Calculated properties

MgCuP (space group P4/nmm, tetragonal) by PET-OMAD-S (machine-learned potential) => Voigt–Reuss–Hill shear modulus 50.87 GPa, Hill Young's modulus E_H 129.1 GPa, relative energy vs. the F-43m polymorph -76.26 meV atom⁻¹, Poisson's ratio (Voigt–Reuss–Hill average) 0.269, longitudinal sound speed in the polycrystalline material 6.011 km s⁻¹, polycrystalline shear wave velocity 3.378 km s⁻¹